{"formula": "RbClO4", "sg": "F-43m", "xc": "hybrid DFT (HSE06)", "calculated band gap [eV]": 7.13}